bixbyite (Ia-3) In2O3 with a hydroxylated (111) face carrying bridging OH at an areal density of 3.4 nm⁻², surface In atom (bonded to 5 O, and to N of the adsorbate; 1.1 Å below the adsorbate-free surface's top heavy atom; one of 2 alike) beside the adsorbed product of the step O-H* + Ti(NMe2)4 → O-Ti(NMe2)3* + HNMe2, coverage 0.56 per nm²
functional: r2SCAN+rVV10
remark: the product may have lower forms
minimum bond distance r_min(In–O): 2.13 Å
maximum In–O bond length: 2.41 Å
In–N(ads) bond length: 2.42 Å